DFT results

aluminium nitride (P-6m2, hexagonal) / r2SCAN+D3(BJ) / E − EWZ: 869.4 meV atom⁻¹
β-gallium mononitride / GGA-PBE / E − EWZ: 5.13 meV atom⁻¹
indium mononitride (P-6m2, hexagonal), relaxed from P-6m2 / GFN1-xTB (tight binding) (remark: doubtful: it relaxed to a cell whose proportions differ from the given one's by over 8%) / E − EWZ: 372.1 meV atom⁻¹
gallium monophosphide / r²SCAN / E − EWZ: -9.78 meV atom⁻¹
cadmium monosulfide (P-6m2, hexagonal) / PBE+D3(BJ) / E − EWZ: 261.7 meV atom⁻¹
zinc-blende AlP (F-43m) / GGA-PBEsol / E − EWZ: -3.25 meV atom⁻¹
cinnabar-phase cadmium(II) telluride / DFT-LDA (remark: doubtful: it includes the strain energy of another functional's geometry) / E − EWZ: 78.27 meV atom⁻¹
body-centered tetragonal zinc monoxide / PBEsol+U (remark: doubtful: it includes the strain energy of another functional's geometry) / E − EWZ: 31.65 meV atom⁻¹
wurtzite cadmium(II) selenide, initial space group Cmc21 / r²SCAN / E − EWZ: 0.00 meV atom⁻¹
magnesium monoxide (P4_2/mnm, tetragonal) / PET-OMat-S (machine-learned potential) / E − EWZ: 23.25 meV atom⁻¹